DFT (r2SCAN) predicts that MgZnC (F-43m, #216) has a density of 4.67 g cm⁻³, a formation energy with respect to competing phases of 377 meV per atom and an E_coh per atom of 3.30 eV/atom. r²SCAN+U gives Cs2MnO3 (C2/c) a density of 5.16 g cm⁻³. r²SCAN+rVV10 gives LiBaInSb2 (I-4m2, #119) a density of 5.61 g cm⁻³, a formation energy with respect to competing phases of -24 meV per atom and an E_coh per atom of 3.25 eV/atom. DFT-PBE predicts that TlAlS2 (C2/c, #15) has a density of 4.29 g cm⁻³, a formation energy with respect to competing phases of 14 meV per atom and an E_coh per atom of 3.78 eV/atom. DFT-PBE predicts that LuAuSi (P-6m2, #187) has a density of 11.46 g cm⁻³, a formation energy with respect to competing phases of -56 meV per atom, an E_coh per atom of 4.68 eV/atom and a density of states at the Fermi energy of 0.18 per eV per atom. DFT (r2SCAN) predicts that TlCuF3 (I4/mcm, #140) has a density of 7.50 g cm⁻³, a formation energy with respect to competing phases of -32 meV per atom and an E_coh per atom of 3.63 eV/atom. DFT (r2SCAN) predicts that LaI3 (P-62m, #189) has a density of 3.41 g cm⁻³, a formation energy with respect to competing phases of 23 meV per atom and an E_coh per atom of 3.68 eV/atom. Experiment gives LaI3 (Cmcm) a density of 5.63 g/cm³ and a cohesive energy of 3.67 eV per atom (heats of formation). r²SCAN+rVV10 predicts that K2TiV2O8 (P-3m1, #164) has a density of 2.65 g cm⁻³, a formation energy with respect to competing phases of 61 meV per atom and an E_coh per atom of 5.73 eV/atom. DFT (r2SCAN) gives Na5Sc3Mo2O10 (C2/m, #12) a density of 4.39 g cm⁻³, a formation energy with respect to competing phases of 48 meV per atom and an E_coh per atom of 5.46 eV/atom. DFT (r2SCAN) predicts that ThCo3B2 (P6/mmm, #191) has a density of 10.54 g cm⁻³, a formation energy with respect to competing phases of 37 meV per atom, an E_coh per atom of 5.78 eV/atom and a density of states at the Fermi energy of 0.32 per eV per atom. DFT (r2SCAN) predicts that Ni2In-type MnPtGa has a density of 11.74 g cm⁻³, an E_coh per atom of 4.57 eV/atom and a density of states at the Fermi energy of 0.30 per eV per atom. DFT (r2SCAN) predicts that FePtSi (Pnma, #62) has a density of 11.25 g cm⁻³, a formation energy with respect to competing phases of 77 meV per atom, an E_coh per atom of 5.43 eV/atom and a density of states at the Fermi energy of 0.31 per eV per atom. DFT (r2SCAN) predicts that RbAlF4 (P4/mbm, #127) has a density of 3.81 g cm⁻³, a formation energy with respect to competing phases of -19 meV per atom and an E_coh per atom of 4.96 eV/atom. DFT (r2SCAN) predicts that KAuHfTe3 (Cmcm, #63) has a density of 7.25 g cm⁻³, a formation energy with respect to competing phases of 39 meV per atom, an E_coh per atom of 3.75 eV/atom and a density of states at the Fermi energy of 0.07 per eV per atom. DFT (r2SCAN) predicts that TiIrGa (Pnma, #62) has a density of 11.26 g cm⁻³, a formation energy with respect to competing phases of 102 meV per atom, an E_coh per atom of 5.65 eV/atom and a density of states at the Fermi energy of 0.20 per eV per atom. DFT-PBE predicts that Lu2TaIr5Si2 (P4/mbm, #127) has a density of 15.72 g cm⁻³, a formation energy with respect to competing phases of 43 meV per atom, an E_coh per atom of 7.11 eV/atom and a density of states at the Fermi energy of 0.32 per eV per atom.